Calculated properties

When Sc4Pt2Ga5 (space group #10) is calculated with r2SCAN meta-GGA, the position of the reflectivity dip is 420 nm and the R_min at the reflectivity dip is 47 %.

We ran r2SCAN meta-GGA on SrCa2Au3 (space group #65) and found that its position of the reflectivity dip is 490 nm and its R_min at the reflectivity dip is 28 %.

We ran r2SCAN meta-GGA on AuBe (space group P213) and found that its position of the reflectivity dip is 480 nm and its R_min at the reflectivity dip is 47 %.

When La6RhZn5 (space group Immm) is calculated with r2SCAN meta-GGA, the position of the reflectivity dip is 660 nm and the R_min at the reflectivity dip is 56 %.

When Sc4HfRu5 (space group #123) is calculated with r2SCAN meta-GGA, the position of the reflectivity dip is 690 nm and the R_min at the reflectivity dip is 35 %.

When TaWIr2 (space group #51) is calculated with r2SCAN meta-GGA, the position of the reflectivity dip is 630 nm and the R_min at the reflectivity dip is 50 %.

When Ca3ScZn4 (space group #123) is calculated with r2SCAN meta-GGA, the position of the reflectivity dip is 600 nm and the R_min at the reflectivity dip is 45 %.

We ran r2SCAN meta-GGA on CaTaRh (space group #129) and found that its position of the reflectivity dip is 480 nm and its R_min at the reflectivity dip is 34 %.

When MgPtCu4 (space group #216) is calculated with r2SCAN meta-GGA, the position of the reflectivity dip is 410 nm and the R_min at the reflectivity dip is 60 %.

When ScNbSb (space group #139) is calculated with r2SCAN meta-GGA, the position of the reflectivity dip is 400 nm and the R_min at the reflectivity dip is 36 %.

When Ca3Pt8Ga (space group R3m) is calculated with r2SCAN meta-GGA, the position of the reflectivity dip is 710 nm and the R_min at the reflectivity dip is 54 %.

When Sc4ZrNi (space group #123) is calculated with r2SCAN meta-GGA, the position of the reflectivity dip is 420 nm and the R_min at the reflectivity dip is 43 %.

We ran r2SCAN meta-GGA on HfFe6Ge6 (space group P6/mmm) and found that its position of the reflectivity dip is 450 nm and its R_min at the reflectivity dip is 46 %.

We ran r2SCAN meta-GGA on Ba6Au5As (space group #71) and found that its position of the reflectivity dip is 410 nm and its R_min at the reflectivity dip is 21 %.

When MgZnGa4 (space group #47) is calculated with r2SCAN meta-GGA, the position of the reflectivity dip is 720 nm and the R_min at the reflectivity dip is 84 %.

We ran r2SCAN meta-GGA on Sc4MgRh2Zn (space group #166) and found that its position of the reflectivity dip is 530 nm and its R_min at the reflectivity dip is 36 %.

When MgGeP (space group #164) is calculated with r2SCAN meta-GGA, the position of the reflectivity dip is 650 nm and the R_min at the reflectivity dip is 24 %.

We ran r2SCAN meta-GGA on Ti2FeCo3 (space group #166) and found that its position of the reflectivity dip is 520 nm and its R_min at the reflectivity dip is 54 %.

When Rh4AlSi3 (space group R3) is calculated with r2SCAN meta-GGA, the position of the reflectivity dip is 610 nm and the R_min at the reflectivity dip is 39 %.

When Sc8As3Te4Se (space group #166) is calculated with r2SCAN meta-GGA, the position of the reflectivity dip is 460 nm and the R_min at the reflectivity dip is 29 %.

When BaMg4Ag2 (space group P42/mnm) is calculated with r2SCAN meta-GGA, the position of the reflectivity dip is 640 nm and the R_min at the reflectivity dip is 69 %.

When Y2MgIn (space group P4/mmm) is calculated with r2SCAN meta-GGA, the position of the reflectivity dip is 410 nm and the R_min at the reflectivity dip is 50 %.

We ran r2SCAN meta-GGA on Hf2Rh2Ag (space group P4/mbm) and found that its position of the reflectivity dip is 440 nm and its R_min at the reflectivity dip is 41 %.

When L10-ordered MnGa is calculated with r2SCAN meta-GGA, the position of the reflectivity dip is 480 nm and the R_min at the reflectivity dip is 45 %.